formula, space group, case, theory, remark, result
a-BLaO3/4H-SiC interface, -, -, r²SCAN with hybrid band edges, a learned potential made the glass, hole barrier 2.16 eV
In2MgF4, P42/mbc, carriers: holes, hybrid DFT (HSE06), -, "hole mass in HSE06, in the lightest direction 1.01 mₑ; hole mass in HSE06, in the heaviest direction 4.00 mₑ; density-of-states mass of the holes in HSE06 4.36 mₑ; assured density-of-states mass of the holes in HSE06 4.36 mₑ; complexity factor of the holes in HSE06 5.8; assured complexity factor of the holes in HSE06 5.8"
Os(0001)/rock salt-structured TiN(001) stack, -, -, r²SCAN+rVV10, -, work of separation 2.74 J/m²; work of adhesion (at most twice the metal's surface energy) 2.74 J/m²; contact angle 104 degrees; spacing 2.28 Å
cubic SiGe(110) with a tetragonal AgIn5Se8(001) overlayer, -, -, r²SCAN+rVV10, -, work of separation 1.03 J/m²; shortest distance across 2.28 Å; interface dipole 0.605 eV
"α-Al(111)/cubic CuI(111)B, coincidence cell 4", -, -, r²SCAN+rVV10 with HSE06 band edges, this method failed a lab check: a barrier's change between two metals on one substrate, electron barrier 1.59 eV; hole barrier 0.966 eV
"orthorhombic Ru5Si3(100) with a face-centered cubic Pt(111) overlayer, coincidence cell 3", -, -, r²SCAN+rVV10, -, work of separation 4.47 J/m²; shortest distance across 2.32 Å; contact potential 1.25 eV
NaCl-type NaH(100) with an α-Li2O(111) overlayer, -, -, r²SCAN+rVV10, -, work of separation 0.259 J/m²; shortest distance across 2.12 Å; interface dipole -0.448 eV
SiO2(001) (I-42d)/cubic perovskite RbCaF3(100) heterojunction, -, -, r²SCAN+rVV10 with HSE06 band edges, -, valence offset (film less substrate) -0.186 eV; conduction offset (film less substrate) -1.08 eV